{"formula": "Cu2GeS3", "sg": "P31m", "xc": "HSE12s", "mean density of states in a window of roughly ±0.4 eV centred on EF [states/eV per atom]": 0.130}
{"formula": "Sc3In2Ga", "sg": "No. 123", "xc": "HSE06", "mean density of states in a window of roughly ±0.4 eV centred on EF [states/eV per atom]": 0.604}
{"formula": "CoSn4", "sg": "No. 68", "xc": "HSE06", "mean density of states in a window of roughly ±0.4 eV centred on EF [states/eV per atom]": 0.293}
{"formula": "V8NiPd2Pt", "sg": "C2/m", "xc": "HSE06", "mean density of states in a window of roughly ±0.4 eV centred on EF [states/eV per atom]": 0.745, "maximum zone-centre vibrational frequency of the computational cell [cm^-1]": 319.8}
{"formula": "HfZr2Se3Te3", "sg": "No. 157", "xc": "r²SCAN", "mean density of states in a window of roughly ±0.4 eV centred on EF [states/eV per atom]": 0.181}
{"formula": "W3S8O", "sg": "No. 65", "case": "at 6 gigapascals", "xc": "AM05", "mean density of states in a window of roughly ±0.4 eV centred on EF [states/eV per atom]": 0.540}
{"formula": "L10 MnPd", "sg": "No. 123", "case": "+0.5% (001) biaxial strain", "xc": "HSE06", "mean density of states in a window of roughly ±0.4 eV centred on EF [states/eV per atom]": 0.242, "maximum zone-centre vibrational frequency of the computational cell [cm^-1]": 207.0, "maximum spin magnetic moment on a single atom [Bohr magnetons]": 4.522, "E_strain [meV per atom]": 0.289, "direction-averaged in-plane stress σip (positive for tension) [GPa]": 0.685, "lab value": "unstrained MnPd (CuAuI type, P4/mmm): ordered moment = 4.4 μB (for Mn, 298 K, neutron diffraction)"}
{"formula": "Li2LaPd2", "sg": "No. 69", "xc": "HSE06", "mean density of states in a window of roughly ±0.4 eV centred on EF [states/eV per atom]": 0.343, "maximum zone-centre vibrational frequency of the computational cell [cm^-1]": 382.2}
{"formula": "ZrS", "sg": "No. 63", "xc": "LDA", "mean density of states in a window of roughly ±0.4 eV centred on EF [states/eV per atom]": 0.380}
{"formula": "CsCl-type ZrRu", "xc": "AM05", "mean density of states in a window of roughly ±0.4 eV centred on EF [states/eV per atom]": 0.387}
{"formula": "Ag6TeS6", "sg": "R-3m", "xc": "WC", "mean density of states in a window of roughly ±0.4 eV centred on EF [states/eV per atom]": 0.391}
{"formula": "Zr2TaIr", "sg": "No. 65", "xc": "BEEF-vdW", "mean density of states in a window of roughly ±0.4 eV centred on EF [states/eV per atom]": 0.939}
{"formula": "ordered Sn2Se0.5S2.5", "sg": "No. 6", "xc": "LDA", "mean density of states in a window of roughly ±0.4 eV centred on EF [states/eV per atom]": 0.338, "mixing energy relative to Sn2Se3 and Sn2S3 in the R-3m structure [meV per atom]": -1.581}
{"formula": "AuIn2", "sg": "Fm-3m", "xc": "rMS-RPBEl", "mean density of states in a window of roughly ±0.4 eV centred on EF [states/eV per atom]": 0.331}
{"formula": "ordered Cd0.5Hg0.5O", "sg": "No. 59", "xc": "r²SCAN+D3(BJ)", "mean density of states in a window of roughly ±0.4 eV centred on EF [states/eV per atom]": 0.269, "maximum zone-centre vibrational frequency of the computational cell [cm^-1]": 384.8}
{"formula": "TiCoS2", "sg": "No. 162", "xc": "r²SCAN+rVV10", "mean density of states in a window of roughly ±0.4 eV centred on EF [states/eV per atom]": 0.418, "spin polarisation of the electronic states near the Fermi level [%]": 83.36, "maximum spin magnetic moment on a single atom [Bohr magnetons]": 1.940}
{"formula": "Fe2As2O7", "sg": "No. 12", "xc": "rMS-RPBEl", "mean density of states in a window of roughly ±0.4 eV centred on EF [states/eV per atom]": 0.196, "spin polarisation of the electronic states near the Fermi level [%]": -93.37, "maximum spin magnetic moment on a single atom [Bohr magnetons]": 3.671}
{"formula": "In3Se2S2", "sg": "No. 12", "xc": "HSEsol", "mean density of states in a window of roughly ±0.4 eV centred on EF [states/eV per atom]": 0.170}
{"formula": "Sc3SeS2", "sg": "No. 63", "xc": "HSE06", "mean density of states in a window of roughly ±0.4 eV centred on EF [states/eV per atom]": 0.429, "maximum zone-centre vibrational frequency of the computational cell [cm^-1]": 307.5, "mixing energy relative to ScS and ScSe in the P63/mmc structure [meV per atom]": 10.18}
{"formula": "ZrTiCo6Al4", "sg": "No. 139", "xc": "PBEsol+SOC", "mean density of states in a window of roughly ±0.4 eV centred on EF [states/eV per atom]": 0.700, "maximum spin magnetic moment on a single atom [Bohr magnetons]": 0.416, "largest magnitude of the atomic orbital moment μL [Bohr magnetons]": 0.014}
{"formula": "Mn2FePb", "sg": "No. 123", "xc": "LDA", "remark": "doubtful: it relaxed to a cell whose proportions differ from the given one's by over 8%", "mean density of states in a window of roughly ±0.4 eV centred on EF [states/eV per atom]": 1.084, "spin polarisation of the electronic states near the Fermi level [%]": 12.60, "maximum spin magnetic moment on a single atom [Bohr magnetons]": 2.060}
{"formula": "PtPd2Tl", "sg": "No. 12", "xc": "WC", "mean density of states in a window of roughly ±0.4 eV centred on EF [states/eV per atom]": 0.844}
{"formula": "HfZr2ScGa4Sb4", "sg": "No. 44", "xc": "PBEsol", "mean density of states in a window of roughly ±0.4 eV centred on EF [states/eV per atom]": 0.587, "VRH shear modulus G [GPa]": 40.29, "Young's modulus E in the Hill approximation [GPa]": 104.9, "maximum zone-centre vibrational frequency of the computational cell [cm^-1]": 260.1, "mixing energy relative to HfSc3Ga4Sb4 and HfZr3Ga4Sb4 in the I4mm structure [meV per atom]": 10.49, "polycrystalline Poisson's ratio ν (Hill average)": 0.302}
{"formula": "Hf2SnPtSe8", "sg": "No. 10", "case": "+2.4% axial strain in the [100] direction", "xc": "r²SCAN+D3(BJ)", "mean density of states in a window of roughly ±0.4 eV centred on EF [states/eV per atom]": 0.211, "E_strain [meV per atom]": 3.403, "uniaxial stress σ (positive in tension) [GPa]": 1.950}
{"formula": "Zn2CdGe3As6", "sg": "No. 5", "xc": "HSE06", "mean density of states in a window of roughly ±0.4 eV centred on EF [states/eV per atom]": 0.049, "mixing energy relative to ZnGeAs2 and CdGeAs2 in the P-4m2 structure [meV per atom]": 6.155}
{"formula": "Sc6As2PSb3", "sg": "No. 12", "xc": "OFR2", "mean density of states in a window of roughly ±0.4 eV centred on EF [states/eV per atom]": 0.211}
{"formula": "Ta10VMo", "sg": "C2/m", "xc": "vdW-DF3-opt1", "mean density of states in a window of roughly ±0.4 eV centred on EF [states/eV per atom]": 1.254}
{"formula": "InSnBi", "sg": "No. 216", "xc": "r²SCAN", "remark": "doubtful", "mean density of states in a window of roughly ±0.4 eV centred on EF [states/eV per atom]": 0.434}
{"formula": "HfZr2Ti3N6", "sg": "C2/m", "xc": "r²SCAN", "mean density of states in a window of roughly ±0.4 eV centred on EF [states/eV per atom]": 0.387, "maximum zone-centre vibrational frequency of the computational cell [cm^-1]": 545.1, "mixing energy relative to HfTiN2 and ZrTiN2 in the R-3m structure [meV per atom]": -0.108}
{"formula": "HfIr2Pt", "sg": "No. 65", "xc": "r²SCAN", "mean density of states in a window of roughly ±0.4 eV centred on EF [states/eV per atom]": 0.465, "maximum zone-centre vibrational frequency of the computational cell [cm^-1]": 194.4}
{"formula": "BaMg2InGa", "sg": "No. 42", "xc": "MS0", "mean density of states in a window of roughly ±0.4 eV centred on EF [states/eV per atom]": 0.533}
{"formula": "Si2CGe", "sg": "Fmm2", "xc": "optB86b-vdW", "mean density of states in a window of roughly ±0.4 eV centred on EF [states/eV per atom]": 0.079}